| Compound | System | Theory | Remark | O 1s BE (vs. E_vac of the adsorbate-free surface, one-point calibration to experiment) [eV] | XPS chemical shift of O 1s from the substrate component [eV] |
|---|---|---|---|---|---|
| low-cristobalite SiO₂ (101) facet terminated by single silanols at 4.9/nm² | O atom (in C3H11AlNO3; bonded to 2 O) of the adsorbed product of the step O-AlH2(NMe3)* + O3 → O-AlH(NMe3)(OOOH)* (earlier: AlH3(NMe3) binds at O-H and loses H as H2), coverage 0.61 per nm² | PBEsol ΔSCF on r2SCAN+rVV10 geometries | its lab check passed, but had no case like this; the product may have lower forms; less sure, as electrons probably drifted into a level that the hole pulls down | 541.68 | 3.74 |